Within PBEsol on r2SCAN geometries, Au dissolved in tungsten disilicide (WSi2) (space group I4/mmm) (element-rich limits at μ_i = μ_i(pure element) or where a vacancy formation energy reaches zero, other compounds neglected) (remark: the same calculation in r2SCAN missed its lab check; may not be converged with the cell's size; this route is in doubt) is found to have an activation energy for W-vacancy-mediated diffusion at equilibrium under W-rich conditions, referenced to the most stable site of 11.34 eV, a Q (V_Si mechanism, equilibrium, W-rich, from the most stable site) of 2.46 eV, a Q (V_W mechanism, equilibrium, Si-rich, from the most stable site) of 8.16 eV and an activation energy for Si-vacancy-mediated diffusion at equilibrium under Si-rich conditions, referenced to the most stable site of 3.30 eV. Within PBEsol on r2SCAN geometries, Ni dissolved in ditungsten carbide (W2C) (space group P-31m) (element-rich limits at μ_i = μ_i(pure element) or where a vacancy formation energy reaches zero, other compounds neglected) (remark: the same calculation in r2SCAN missed its lab check) is found to have an activation energy for W-vacancy-mediated diffusion at equilibrium under W-rich conditions, referenced to the most stable site of 4.41 eV and a Q (V_W mechanism, equilibrium, C-rich, from the most stable site) of 4.31 eV. Mg dissolved in tungsten carbide (WC) (space group P-6m2) (element-rich limits at μ_i = μ_i(pure element) or where a vacancy formation energy reaches zero, other compounds neglected) was studied in optB86b-vdW on r2SCAN geometries (remark: the same calculation in r2SCAN missed its lab check; may not be converged with the cell's size; this route is in doubt), where its activation energy for W-vacancy-mediated diffusion at equilibrium under W-rich conditions, referenced to the most stable site equals 9.25 eV and its Q (V_W mechanism, equilibrium, C-rich, from the most stable site) equals 8.76 eV.